Simulation summary

VB2O4 (C2/c), temperature: 300, mass of: V, mass: 16.0 by Boltzmann equation in r2SCAN+U, with V's mass set to 16 (remark: without scattering by spins) -> κ<sub>l</sub>,avg (300 K, BTE, r2SCAN+U, mass of one element modified) 56.93 W/m-K, largest principal value of the r2SCAN+U BTE lattice thermal conductivity tensor at 300 K after mass substitution on one element 78.09 W/m-K, lowest directional κ<sub>L</sub> at 300 K (r2SCAN+U, phonon BTE, one element's mass altered) 43.31 W/m-K, ratio of highest to lowest directional lattice thermal conductivity at 300 K from the Boltzmann transport equation with r2SCAN+U and a modified atomic mass for one element 1.80, average κ<sub>L</sub> without isotope scattering at 300 K (r2SCAN+U BTE, one element's mass changed) 57.95 W/m-K, κ<sub>lat</sub>(300 K) along the a axis from the BTE with r2SCAN+U force constants and mass substitution on one element 47.97 W/m-K
As1 Ni1 O3 (P-31m), temperature: 300, mass of: O, mass: 300.0 by Boltzmann equation in r2SCAN+U, with O's mass set to 300 (remark: without scattering by spins) -> κ<sub>l</sub>,avg (300 K, BTE, r2SCAN+U, mass of one element modified) 6.20 W/m-K, largest principal value of the r2SCAN+U BTE lattice thermal conductivity tensor at 300 K after mass substitution on one element 7.04 W/m-K, lowest directional κ<sub>L</sub> at 300 K (r2SCAN+U, phonon BTE, one element's mass altered) 4.53 W/m-K, ratio of highest to lowest directional lattice thermal conductivity at 300 K from the Boltzmann transport equation with r2SCAN+U and a modified atomic mass for one element 1.55, average κ<sub>L</sub> without isotope scattering at 300 K (r2SCAN+U BTE, one element's mass changed) 6.23 W/m-K, κ<sub>lat</sub>(300 K) along the a axis from the BTE with r2SCAN+U force constants and mass substitution on one element 7.04 W/m-K
Fe1 O6 Sb1 Ti1 (P4<sub>2</sub>nm), temperature: 300, mass of: Sb, mass: 180.9 by Boltzmann equation in r2SCAN+U, with Sb's mass set to 180.9 (remark: without scattering by spins) -> κ<sub>l</sub>,avg (300 K, BTE, r2SCAN+U, mass of one element modified) 12.72 W/m-K, largest principal value of the r2SCAN+U BTE lattice thermal conductivity tensor at 300 K after mass substitution on one element 13.30 W/m-K, lowest directional κ<sub>L</sub> at 300 K (r2SCAN+U, phonon BTE, one element's mass altered) 12.43 W/m-K, ratio of highest to lowest directional lattice thermal conductivity at 300 K from the Boltzmann transport equation with r2SCAN+U and a modified atomic mass for one element 1.07, average κ<sub>L</sub> without isotope scattering at 300 K (r2SCAN+U BTE, one element's mass changed) 12.84 W/m-K, κ<sub>lat</sub>(300 K) along the a axis from the BTE with r2SCAN+U force constants and mass substitution on one element 12.43 W/m-K
magnesium iron vanadium oxide Mg<sub>30</sub>FeVO<sub>32</sub> (P4/mmm), temperature: 300, mass of: V, mass: 92.9 by Boltzmann equation in r2SCAN+U, with V's mass set to 92.9 (remark: without scattering by spins) -> κ<sub>l</sub>,avg (300 K, BTE, r2SCAN+U, mass of one element modified) 26.48 W/m-K, largest principal value of the r2SCAN+U BTE lattice thermal conductivity tensor at 300 K after mass substitution on one element 26.66 W/m-K, lowest directional κ<sub>L</sub> at 300 K (r2SCAN+U, phonon BTE, one element's mass altered) 26.10 W/m-K, ratio of highest to lowest directional lattice thermal conductivity at 300 K from the Boltzmann transport equation with r2SCAN+U and a modified atomic mass for one element 1.02, average κ<sub>L</sub> without isotope scattering at 300 K (r2SCAN+U BTE, one element's mass changed) 27.49 W/m-K, κ<sub>lat</sub>(300 K) along the a axis from the BTE with r2SCAN+U force constants and mass substitution on one element 26.66 W/m-K
magnesium iron gallium oxide MgFeGaO<sub>4</sub> (P4<sub>1</sub>22), temperature: 300, mass of: Mg, mass: 300.0 by Boltzmann equation in r2SCAN+U, with Mg's mass set to 300 (remark: without scattering by spins) -> κ<sub>l</sub>,avg (300 K, BTE, r2SCAN+U, mass of one element modified) 14.50 W/m-K, largest principal value of the r2SCAN+U BTE lattice thermal conductivity tensor at 300 K after mass substitution on one element 15.56 W/m-K, lowest directional κ<sub>L</sub> at 300 K (r2SCAN+U, phonon BTE, one element's mass altered) 13.97 W/m-K, ratio of highest to lowest directional lattice thermal conductivity at 300 K from the Boltzmann transport equation with r2SCAN+U and a modified atomic mass for one element 1.11, average κ<sub>L</sub> without isotope scattering at 300 K (r2SCAN+U BTE, one element's mass changed) 15.32 W/m-K, κ<sub>lat</sub>(300 K) along the a axis from the BTE with r2SCAN+U force constants and mass substitution on one element 13.97 W/m-K
delafossite CuGaO<sub>2</sub>, temperature: 300, mass of: Ga, mass: 52.0 by Boltzmann equation in r2SCAN+U, with Ga's mass set to 52 -> κ<sub>l</sub>,avg (300 K, BTE, r2SCAN+U, mass of one element modified) 32.10 W/m-K, largest principal value of the r2SCAN+U BTE lattice thermal conductivity tensor at 300 K after mass substitution on one element 45.52 W/m-K, lowest directional κ<sub>L</sub> at 300 K (r2SCAN+U, phonon BTE, one element's mass altered) 25.39 W/m-K, ratio of highest to lowest directional lattice thermal conductivity at 300 K from the Boltzmann transport equation with r2SCAN+U and a modified atomic mass for one element 1.79, average κ<sub>L</sub> without isotope scattering at 300 K (r2SCAN+U BTE, one element's mass changed) 32.66 W/m-K, average phonon linewidth-to-frequency ratio at 300 K from the r2SCAN+U Boltzmann transport equation with the mass of one element modified 2.10 %
As2 Cu5 O10 (P-1), temperature: 300, mass of: As, mass: 28.1 by Boltzmann equation in r2SCAN+U, with As's mass set to 28.1 (remark: without scattering by spins) -> κ<sub>l</sub>,avg (300 K, BTE, r2SCAN+U, mass of one element modified) 2.82 W/m-K, largest principal value of the r2SCAN+U BTE lattice thermal conductivity tensor at 300 K after mass substitution on one element 4.29 W/m-K, lowest directional κ<sub>L</sub> at 300 K (r2SCAN+U, phonon BTE, one element's mass altered) 1.53 W/m-K, ratio of highest to lowest directional lattice thermal conductivity at 300 K from the Boltzmann transport equation with r2SCAN+U and a modified atomic mass for one element 2.79, average κ<sub>L</sub> without isotope scattering at 300 K (r2SCAN+U BTE, one element's mass changed) 2.82 W/m-K, κ<sub>lat</sub>(300 K) along the a axis from the BTE with r2SCAN+U force constants and mass substitution on one element 3.64 W/m-K
vanadium oxide VO (Pmmn), temperature: 300, mass of: V, mass: 24.3 by Boltzmann equation in r2SCAN+U, with V's mass set to 24.3 (remark: without scattering by spins) -> κ<sub>l</sub>,avg (300 K, BTE, r2SCAN+U, mass of one element modified) 109.35 W/m-K, largest principal value of the r2SCAN+U BTE lattice thermal conductivity tensor at 300 K after mass substitution on one element 131.67 W/m-K, lowest directional κ<sub>L</sub> at 300 K (r2SCAN+U, phonon BTE, one element's mass altered) 92.75 W/m-K, ratio of highest to lowest directional lattice thermal conductivity at 300 K from the Boltzmann transport equation with r2SCAN+U and a modified atomic mass for one element 1.42, average κ<sub>L</sub> without isotope scattering at 300 K (r2SCAN+U BTE, one element's mass changed) 109.74 W/m-K, κ<sub>lat</sub>(300 K) along the a axis from the BTE with r2SCAN+U force constants and mass substitution on one element 131.67 W/m-K
potassium gadolinium copper oxide KGdCuO<sub>3</sub> (C2/m), temperature: 300, mass of: K, mass: 132.9 by Boltzmann equation in r2SCAN+U, with K's mass set to 132.9 (remark: without scattering by spins) -> κ<sub>l</sub>,avg (300 K, BTE, r2SCAN+U, mass of one element modified) 4.58 W/m-K, largest principal value of the r2SCAN+U BTE lattice thermal conductivity tensor at 300 K after mass substitution on one element 6.55 W/m-K, lowest directional κ<sub>L</sub> at 300 K (r2SCAN+U, phonon BTE, one element's mass altered) 2.34 W/m-K, ratio of highest to lowest directional lattice thermal conductivity at 300 K from the Boltzmann transport equation with r2SCAN+U and a modified atomic mass for one element 2.80, average κ<sub>L</sub> without isotope scattering at 300 K (r2SCAN+U BTE, one element's mass changed) 4.63 W/m-K, κ<sub>lat</sub>(300 K) along the a axis from the BTE with r2SCAN+U force constants and mass substitution on one element 4.83 W/m-K
sodium copper iron oxide Na<sub>4</sub>Cu<sub>3</sub>FeO<sub>8</sub> (R-3m), temperature: 300, mass of: Fe, mass: 12.0 by Boltzmann equation in r2SCAN+U, with Fe's mass set to 12 (remark: without scattering by spins) -> κ<sub>l</sub>,avg (300 K, BTE, r2SCAN+U, mass of one element modified) 12.70 W/m-K, largest principal value of the r2SCAN+U BTE lattice thermal conductivity tensor at 300 K after mass substitution on one element 14.52 W/m-K, lowest directional κ<sub>L</sub> at 300 K (r2SCAN+U, phonon BTE, one element's mass altered) 9.06 W/m-K, ratio of highest to lowest directional lattice thermal conductivity at 300 K from the Boltzmann transport equation with r2SCAN+U and a modified atomic mass for one element 1.60, average κ<sub>L</sub> without isotope scattering at 300 K (r2SCAN+U BTE, one element's mass changed) 12.80 W/m-K, κ<sub>lat</sub>(300 K) along the a axis from the BTE with r2SCAN+U force constants and mass substitution on one element 14.52 W/m-K
gamma-Fe<sub>2</sub>WO<sub>6</sub>, temperature: 300, mass of: W, mass: 55.9 by Boltzmann equation in r2SCAN+U, with W's mass set to 55.9 (remark: without scattering by spins) -> κ<sub>l</sub>,avg (300 K, BTE, r2SCAN+U, mass of one element modified) 5.28 W/m-K, largest principal value of the r2SCAN+U BTE lattice thermal conductivity tensor at 300 K after mass substitution on one element 6.57 W/m-K, lowest directional κ<sub>L</sub> at 300 K (r2SCAN+U, phonon BTE, one element's mass altered) 4.07 W/m-K, ratio of highest to lowest directional lattice thermal conductivity at 300 K from the Boltzmann transport equation with r2SCAN+U and a modified atomic mass for one element 1.61, average κ<sub>L</sub> without isotope scattering at 300 K (r2SCAN+U BTE, one element's mass changed) 5.30 W/m-K, κ<sub>lat</sub>(300 K) along the a axis from the BTE with r2SCAN+U force constants and mass substitution on one element 5.20 W/m-K
hübnerite (manganese tungstate), temperature: 300, mass of: Mn, mass: 183.8 by Boltzmann equation in r2SCAN+U, with Mn's mass set to 183.8 (remark: without scattering by spins) -> κ<sub>l</sub>,avg (300 K, BTE, r2SCAN+U, mass of one element modified) 5.28 W/m-K, largest principal value of the r2SCAN+U BTE lattice thermal conductivity tensor at 300 K after mass substitution on one element 7.67 W/m-K, lowest directional κ<sub>L</sub> at 300 K (r2SCAN+U, phonon BTE, one element's mass altered) 3.20 W/m-K, ratio of highest to lowest directional lattice thermal conductivity at 300 K from the Boltzmann transport equation with r2SCAN+U and a modified atomic mass for one element 2.40, average κ<sub>L</sub> without isotope scattering at 300 K (r2SCAN+U BTE, one element's mass changed) 5.29 W/m-K, κ<sub>lat</sub>(300 K) along the a axis from the BTE with r2SCAN+U force constants and mass substitution on one element 5.04 W/m-K
titanium vanadium oxide Ti<sub>2</sub>V<sub>4</sub>O<sub>9</sub> (P-3c1), temperature: 300, grain: 50, mass of: Ti, mass: 17.0 by Boltzmann equation in r2SCAN+U, with Ti's mass set to 17 (remark: without scattering by spins) -> κ<sub>l</sub>,avg (300 K, BTE, r2SCAN+U, mass of one element modified) 16.26 W/m-K, largest principal value of the r2SCAN+U BTE lattice thermal conductivity tensor at 300 K after mass substitution on one element 16.42 W/m-K, lowest directional κ<sub>L</sub> at 300 K (r2SCAN+U, phonon BTE, one element's mass altered) 15.94 W/m-K, ratio of highest to lowest directional lattice thermal conductivity at 300 K from the Boltzmann transport equation with r2SCAN+U and a modified atomic mass for one element 1.03, average κ<sub>L</sub> without isotope scattering at 300 K (r2SCAN+U BTE, one element's mass changed) 16.40 W/m-K, κ<sub>lat</sub>(300 K) along the a axis from the BTE with r2SCAN+U force constants and mass substitution on one element 16.42 W/m-K
magnesium molybdenum oxide MgMo<sub>2</sub>O<sub>4</sub> (Fd-3m), temperature: 300, grain: 50, mass of: Mo, mass: 27.0 by Boltzmann equation in r2SCAN+U, with Mo's mass set to 27 (remark: without scattering by spins) -> κ<sub>l</sub>,avg (300 K, BTE, r2SCAN+U, mass of one element modified) 40.10 W/m-K, largest principal value of the r2SCAN+U BTE lattice thermal conductivity tensor at 300 K after mass substitution on one element 40.10 W/m-K, lowest directional κ<sub>L</sub> at 300 K (r2SCAN+U, phonon BTE, one element's mass altered) 40.10 W/m-K, ratio of highest to lowest directional lattice thermal conductivity at 300 K from the Boltzmann transport equation with r2SCAN+U and a modified atomic mass for one element 1.00, average κ<sub>L</sub> without isotope scattering at 300 K (r2SCAN+U BTE, one element's mass changed) 41.73 W/m-K, κ<sub>lat</sub>(300 K) along the a axis from the BTE with r2SCAN+U force constants and mass substitution on one element 40.10 W/m-K
manganese tin oxide Mn<sub>2</sub>SnO<sub>4</sub> (P4<sub>3</sub>22), temperature: 300, mass of: Sn, mass: 47.9 by Boltzmann equation in r2SCAN+U, with Sn's mass set to 47.9 (remark: without scattering by spins) -> κ<sub>l</sub>,avg (300 K, BTE, r2SCAN+U, mass of one element modified) 9.91 W/m-K, largest principal value of the r2SCAN+U BTE lattice thermal conductivity tensor at 300 K after mass substitution on one element 10.52 W/m-K, lowest directional κ<sub>L</sub> at 300 K (r2SCAN+U, phonon BTE, one element's mass altered) 9.60 W/m-K, ratio of highest to lowest directional lattice thermal conductivity at 300 K from the Boltzmann transport equation with r2SCAN+U and a modified atomic mass for one element 1.10, average κ<sub>L</sub> without isotope scattering at 300 K (r2SCAN+U BTE, one element's mass changed) 9.92 W/m-K, κ<sub>lat</sub>(300 K) along the a axis from the BTE with r2SCAN+U force constants and mass substitution on one element 9.60 W/m-K
Ni1 O4 Te1 (P2<sub>1</sub>/c), temperature: 300, mass of: Te, mass: 184.0 by Boltzmann equation in r2SCAN+U, with Te's mass set to 184 (remark: without scattering by spins) -> κ<sub>l</sub>,avg (300 K, BTE, r2SCAN+U, mass of one element modified) 19.96 W/m-K, largest principal value of the r2SCAN+U BTE lattice thermal conductivity tensor at 300 K after mass substitution on one element 27.29 W/m-K, lowest directional κ<sub>L</sub> at 300 K (r2SCAN+U, phonon BTE, one element's mass altered) 14.90 W/m-K, ratio of highest to lowest directional lattice thermal conductivity at 300 K from the Boltzmann transport equation with r2SCAN+U and a modified atomic mass for one element 1.83, average κ<sub>L</sub> without isotope scattering at 300 K (r2SCAN+U BTE, one element's mass changed) 20.65 W/m-K, κ<sub>lat</sub>(300 K) along the a axis from the BTE with r2SCAN+U force constants and mass substitution on one element 14.96 W/m-K
CrSbO4 (Cmmm), temperature: 300, mass of: Sb, mass: 52.0 by Boltzmann equation in r2SCAN+U, with Sb's mass set to 52 (remark: without scattering by spins) -> κ<sub>l</sub>,avg (300 K, BTE, r2SCAN+U, mass of one element modified) 58.93 W/m-K, largest principal value of the r2SCAN+U BTE lattice thermal conductivity tensor at 300 K after mass substitution on one element 83.08 W/m-K, lowest directional κ<sub>L</sub> at 300 K (r2SCAN+U, phonon BTE, one element's mass altered) 40.59 W/m-K, ratio of highest to lowest directional lattice thermal conductivity at 300 K from the Boltzmann transport equation with r2SCAN+U and a modified atomic mass for one element 2.05, average κ<sub>L</sub> without isotope scattering at 300 K (r2SCAN+U BTE, one element's mass changed) 59.67 W/m-K, κ<sub>lat</sub>(300 K) along the a axis from the BTE with r2SCAN+U force constants and mass substitution on one element 53.12 W/m-K
Ni2Mn3O8 (C2/m), temperature: 300, mass of: Ni, mass: 300.0 by Boltzmann equation in r2SCAN+U, with Ni's mass set to 300 (remark: without scattering by spins) -> κ<sub>l</sub>,avg (300 K, BTE, r2SCAN+U, mass of one element modified) 18.36 W/m-K, largest principal value of the r2SCAN+U BTE lattice thermal conductivity tensor at 300 K after mass substitution on one element 22.84 W/m-K, lowest directional κ<sub>L</sub> at 300 K (r2SCAN+U, phonon BTE, one element's mass altered) 12.96 W/m-K, ratio of highest to lowest directional lattice thermal conductivity at 300 K from the Boltzmann transport equation with r2SCAN+U and a modified atomic mass for one element 1.76, average κ<sub>L</sub> without isotope scattering at 300 K (r2SCAN+U BTE, one element's mass changed) 19.26 W/m-K, κ<sub>lat</sub>(300 K) along the a axis from the BTE with r2SCAN+U force constants and mass substitution on one element 13.17 W/m-K
calcium vanadium oxide Ca<sub>2</sub>VO<sub>3</sub> (P-3m1), temperature: 300, mass of: V, mass: 180.0 by Boltzmann equation in r2SCAN+U, with V's mass set to 180 (remark: without scattering by spins) -> κ<sub>l</sub>,avg (300 K, BTE, r2SCAN+U, mass of one element modified) 16.97 W/m-K, largest principal value of the r2SCAN+U BTE lattice thermal conductivity tensor at 300 K after mass substitution on one element 19.16 W/m-K, lowest directional κ<sub>L</sub> at 300 K (r2SCAN+U, phonon BTE, one element's mass altered) 12.57 W/m-K, ratio of highest to lowest directional lattice thermal conductivity at 300 K from the Boltzmann transport equation with r2SCAN+U and a modified atomic mass for one element 1.52, average κ<sub>L</sub> without isotope scattering at 300 K (r2SCAN+U BTE, one element's mass changed) 17.45 W/m-K, κ<sub>lat</sub>(300 K) along the a axis from the BTE with r2SCAN+U force constants and mass substitution on one element 19.16 W/m-K
delafossite CuRhO<sub>2</sub>, temperature: 300, mass of: Rh, mass: 69.7 by Boltzmann equation in r2SCAN+U, with Rh's mass set to 69.7 -> κ<sub>l</sub>,avg (300 K, BTE, r2SCAN+U, mass of one element modified) 75.22 W/m-K, largest principal value of the r2SCAN+U BTE lattice thermal conductivity tensor at 300 K after mass substitution on one element 78.68 W/m-K, lowest directional κ<sub>L</sub> at 300 K (r2SCAN+U, phonon BTE, one element's mass altered) 68.32 W/m-K, ratio of highest to lowest directional lattice thermal conductivity at 300 K from the Boltzmann transport equation with r2SCAN+U and a modified atomic mass for one element 1.15, average κ<sub>L</sub> without isotope scattering at 300 K (r2SCAN+U BTE, one element's mass changed) 77.68 W/m-K, average phonon linewidth-to-frequency ratio at 300 K from the r2SCAN+U Boltzmann transport equation with the mass of one element modified 0.74 %
rock salt NiO, temperature: 300, grain: 50, mass of: O, mass: 58.7 by Boltzmann equation in r2SCAN+U, with O's mass set to 58.7 (remark: without scattering by spins) -> κ<sub>l</sub>,avg (300 K, BTE, r2SCAN+U, mass of one element modified) 45.29 W/m-K, largest principal value of the r2SCAN+U BTE lattice thermal conductivity tensor at 300 K after mass substitution on one element 45.29 W/m-K, lowest directional κ<sub>L</sub> at 300 K (r2SCAN+U, phonon BTE, one element's mass altered) 45.29 W/m-K, ratio of highest to lowest directional lattice thermal conductivity at 300 K from the Boltzmann transport equation with r2SCAN+U and a modified atomic mass for one element 1.00, average κ<sub>L</sub> without isotope scattering at 300 K (r2SCAN+U BTE, one element's mass changed) 48.37 W/m-K, κ<sub>lat</sub>(300 K) along the a axis from the BTE with r2SCAN+U force constants and mass substitution on one element 45.29 W/m-K